Simulation summary

An O atom (bonded to 1 In and 3 Zn; 2.94 Å from the defect) at an O vacancy with one H 2.3 Å away (charge -1; as H on metal; the missing O was bonded to 1 In and 4 Zn; the metals nearest to the vacant site are Zn at 1.5 Å, Zn at 1.7 Å, Zn at 2.0 Å, Zn at 2.4 Å and In at 2.4 Å) in amorphous In-Zn oxide (In:Zn = 1:5) was studied in HSE06 on r²SCAN geometries (remark: such values missed their lab check; a learned potential made the glass; it may ionize in a larger cell; metals trap two of the electrons, and in HSE06 such forms are almost never as stable as charge +1), where its ¹⁷O QCC (C_Q) equals -3.11 MHz.
An O atom (bonded to 4 Zn; 3.15 Å from the defect) at interstitial H (charge -1; as H on metal; nearest metals Zn at 1.6 Å, Zn at 1.7 Å, Zn at 3.1 Å, Zn at 3.5 Å and Ga at 3.5 Å) in amorphous Ga-Zn oxide (Ga:Zn = 1:5) was studied in LAK on r²SCAN geometries (remark: such values missed their lab check; a learned potential made the glass; usually not the lowest form at this charge; includes a lasting rearrangement of the glass), where its ¹⁷O QCC (C_Q) equals -2.55 MHz.
An O atom (bonded to 2 Ga and 2 Zn at 1.83 to 2.22 Å) in amorphous GaZnO_x (Ga/Zn = 2/1) (pristine, quenched model 3) was studied in LAK on r²SCAN geometries (remark: such values missed their lab check; a learned potential made the glass; the sign means little, as η is near 1), where its ¹⁷O QCC (C_Q) equals -2.60 MHz.
An O atom (bonded to 1 In and 3 Zn at 1.98 to 2.20 Å) (the higher in coupling of 2 such) in amorphous InZnO_x (In/Zn = 1/3) (pristine, quenched model 7) was studied in LAK on r²SCAN geometries (remark: such values missed their lab check; a learned potential made the glass), where its ¹⁷O QCC (C_Q) equals 3.36 MHz.
An O atom (bonded to 3 In and 1 Ga; 2.51 Å from the defect) at interstitial H (charge -1; as a hydroxyl; nearest metals Ga at 2.4 Å, Ga at 2.4 Å, In at 3.0 Å, In at 3.0 Å and Zn at 3.3 Å) in amorphous In-Ga-Zn oxide (In:Ga:Zn = 3:1:1) was studied in HSE06 on r²SCAN geometries (remark: such values missed their lab check; a learned potential made the glass; metals trap two of the electrons, and in HSE06 such forms are almost never as stable as charge +1; includes a lasting rearrangement of the glass), where its ¹⁷O QCC (C_Q) equals -2.84 MHz.
Within r²SCAN with semicore states, an O atom (bonded to 3 Ga at 1.85 to 2.05 Å) in amorphous GaZnO_x (Ga/Zn = 5/1) (pristine, quenched model 5) (remark: such values missed their lab check; a learned potential made the glass) is found to have a ¹⁷O QCC (C_Q) of 5.80 MHz.
Within LAK on r²SCAN geometries, an O atom (bonded to 1 In and 2 Ga; 2.92 Å from the defect) at an O vacancy holding one H (charge -1; as H on metal; the missing O was bonded to 1 Ga and 3 Zn; nearest metals Zn at 1.6 Å, Zn at 1.8 Å, Ga at 1.9 Å, Zn at 2.0 Å and In at 3.4 Å) in amorphous InGaZnO4 (a-InGaZnO4) (remark: such values missed their lab check; a learned potential made the glass; metals trap two of the electrons, and in HSE06 such forms are almost never as stable as charge +1) is found to have a ¹⁷O QCC (C_Q) of 5.14 MHz.
An O atom (bonded to 2 In and 1 Ga at 1.83 to 2.15 Å) in amorphous In-Ga-Zn oxide (In:Ga:Zn = 1:4:1) (defect-free, quenched sample 8) was studied in r²SCAN with semicore states (remark: such values missed their lab check; a learned potential made the glass), where its ¹⁷O QCC (C_Q) equals 4.84 MHz.
An O atom (bonded to 4 Zn; 3.25 Å from the defect) at interstitial H (charge +1; as a hydroxyl; nearest metals Ga at 2.4 Å, Zn at 2.5 Å, Zn at 2.6 Å, Zn at 2.8 Å and Ga at 2.9 Å) in amorphous GaZnO_x (Ga/Zn = 1/2) was studied in r2SCAN (remark: such values missed their lab check; a learned potential made the glass; includes a lasting rearrangement of the glass), where its ¹⁷O QCC (C_Q) equals 1.82 MHz and its EFG asymmetry parameter η equals 0.31.
Within LAK on r²SCAN geometries, an O atom (bonded to 3 Ga; 3.19 Å from the defect) at an O vacancy (charge +2; the missing O was bonded to 3 Ga; nearest metals Ga at 1.7 Å, Ga at 2.1 Å, Ga at 2.8 Å, Ga at 3.1 Å and Ga at 3.6 Å) in amorphous Ga2O3 (a-Ga2O3) (remark: such values missed their lab check; a learned potential made the glass; includes a lasting rearrangement of the glass) is found to have a ¹⁷O QCC (C_Q) of 2.61 MHz.
An O atom (bonded to 3 In and 1 Zn; 2.90 Å from the defect) at an O vacancy with one H 3.9 Å away (charge -1; as H on metal; the missing O was bonded to 2 Ga and 1 Zn; the metals nearest to the vacant site are Ga at 1.3 Å, Ga at 2.1 Å, In at 2.1 Å, Ga at 3.3 Å and Ga at 3.4 Å) in amorphous 1:2:1 indium-gallium-zinc oxide was studied in r2SCAN (remark: such values missed their lab check; a learned potential made the glass; metals trap two of the electrons, and in HSE06 such forms are almost never as stable as charge +1), where its ¹⁷O QCC (C_Q) equals 2.36 MHz and its EFG asymmetry parameter η equals 0.85.
Within HSE06 on r²SCAN geometries, an O atom (bonded to 2 In, 1 Ga and 1 Zn; to 1 In, 1 Ga and 1 Zn without the defect; 3.42 Å from the defect) at an O vacancy with one H 3.9 Å away (charge -1; as H on metal; the missing O was bonded to 1 In, 2 Ga and 1 Zn; the metals nearest to the vacant site are Zn at 1.5 Å, Ga at 1.8 Å, Ga at 2.1 Å, Zn at 2.6 Å and In at 3.6 Å) in amorphous 2:3:1 indium-gallium-zinc oxide (remark: such values missed their lab check; a learned potential made the glass; metals trap two of the electrons, and in HSE06 such forms are almost never as stable as charge +1) is found to have a ¹⁷O QCC (C_Q) of 3.67 MHz.